Simulation summary

Formula; Symmetry; Case; observed; Functional; Remark; Result
ordered CdSe0.625Te0.375; Pm; P_Se center (site 1 of 5), 1 out of 10; -; PET-OMAD-S (machine-learned potential); -; energy of substitution 1.56 eV
TaW5Mo6 intermetallic; Immm; Mo_W^× center (site 2 of 3), 24-atom supercell; -; DFT (PBEsol); -; N(E) within ~0.4 eV of E_F 0.501 states/eV per atom
Al4N3P(11-20) slab; P3m1; 8.2-Å-thick slab; -; r2SCAN meta-GGA; -; electron affinity χ 3.19 eV
ordered Al0.75In1.25O3; Imm2; -; -; HSEsol; -; reciprocal of the direction-averaged inverse hole effective mass 1.954 m₀
ordered Au2Sn0.5Si0.25Ge0.25Sb; C2/m; -; -; HISS; doubtful: the cell and its end members may not have kept one structure; formation energy referenced to the Imma phases of Au4SnGeSb2 and Au4SnSiSb2 0.772 meV/atom
Ti2MnIn; P4/mmm; (110) surface, 8.5 Å film; -; HSE06 hybrid DFT; doubtful: it includes the strain energy of another functional's geometry; surface energy σ 1.91 J/m2
NpCu2Ge2 (neptunium copper germanide); I4/mmm; -; ordered moment = 1.2 μB (ThCr2Si2 type, for Np); EV93; -; "N(E) within ~0.2 eV of E_F 1.055 states/eV per atom; near-E_F spin polarization 78.19 %; maximum local spin moment 3.768 μ_B"
LaZr8 intermetallic; I4/mmm; -; -; DFT (PBEsol); -; "single-crystal elastic constant C33 102.5 GPa; single-crystal elastic constant C44 46.55 GPa; isotropic Poisson ratio (VRH) 0.351; longitudinal sound speed in the polycrystalline material 4.129 km/s; transverse wave speed c_T in a polycrystalline solid 1.978 km/s; Debye characteristic temperature from elastic data 232.5 K"
γ-CuBe; -; -; -; DFT-LDA; doubtful: it includes the strain energy of another functional's geometry; E_f -0.13 eV/atom
SrCa2Zn2Si2; R-3m; -; -; MACE-MPA-0 (machine-learned potential); -; softest optical mode frequency at q = 0 (negative if unstable) 57.42 cm⁻¹
MoIr2Rh intermetallic; Cmcm; Cu_Rh center, 1 out of 8; -; TM; -; N(E) within ~0.4 eV of E_F 0.715 states/eV per atom
Mg6CrNiO8 (magnesium chromium nickel oxide); P4/mmm; Va_O^× center (next to 1 Cr, 4 Mg and 1 Ni), 32-atom supercell; -; r2SCAN meta-GGA; -; "N(E) within ~0.4 eV of E_F 0.111 states/eV per atom; near-E_F spin polarization -28.61 %; net magnetic moment of the simulation cell (spin only) 10.11 μ_B; maximum local spin moment 3.164 μ_B"
YSc5S6 (yttrium scandium sulfide); C2/m; -; -; AM05; doubtful: it includes the strain energy of another functional's geometry; E_f -2.02 eV/atom
WPt2; Immm; Zr substituting for W, 1 in 9; -; DFT (PBEsol); -; N(E) within ~0.4 eV of E_F 0.493 states/eV per atom
Sc3Se2S2(110) slab; C2/m; 7.0-Å-thick slab; -; r2SCAN meta-GGA; -; "average nearest-neighbour interatomic distance 2.523 Å; slab thickness between the outermost nuclei 6.172 Å; shortest nearest-neighbor distance 2.475 Å"
Cu3AsSe4; P-43m; -; -; AM05; -; N(E) within ~0.4 eV of E_F 0.464 states/eV per atom
L12 Ni3Ge; Pm-3m; (311) surface, 4.3 Å film; -; HSE06 hybrid DFT; -; workfunction 4.71 eV
Sc4CuAg5; Cmmm; -; -; r2SCAN meta-GGA; -; E_f -0.26 eV/atom
Ba2LaRuO6; R-3; Y substituting for Ba, 1 in 6; -; r2SCAN+D3(BJ); not the ground state; "net magnetic moment of the simulation cell (spin only) 8 μ_B; maximum local spin moment 1.704 μ_B"
Ag2TcI6 (silver technetium iodide); R-3; Li_i^× center, 36-atom supercell; -; SG4; -; N(E) within ~0.4 eV of E_F 0.790 states/eV per atom
As4Se3SBr4; Cm; -; -; DFT-LDA; -; formation energy referenced to the P21/m phases of AsSBr and AsSeBr 1.090 meV/atom
Ag3Sn; Imm2; -; -; DFT-LDA; -; "N(E) within ~0.2 eV of E_F 0.301 states/eV per atom; avg. Fermi velocity v_F 9.859 10⁵ m/s"
MgHg4Se2S2Te; C2; -; -; PBE0; -; calculated band gap E_g 0.79 eV
LaYMo2O8 (lanthanum yttrium molybdenum oxide); I-4m2; -; -; MS0; doubtful: it includes the strain energy of another functional's geometry; E_f -2.76 eV/atom